Simulation summary

Within r2SCAN, Sc2HfCu in P4/mmm, tetragonal is found to have a DOS at the Fermi level (SOC included) of 0.92 per eV per atom and a SOC-corrected cohesive energy of 4.57 eV/atom.

Ta6TeSe2 in C2/m, monoclinic was studied in r²SCAN+rVV10, where its DOS at the Fermi level (SOC included) equals 0.64 per eV per atom.

Within r2SCAN, Ca2YAu6 in C2/m is found to have a DOS at the Fermi level (SOC included) of 0.38 per eV per atom.

Au8Sn3 in C2/m, monoclinic was studied in r2SCAN, where its DOS at the Fermi level (SOC included) equals 0.29 per eV per atom.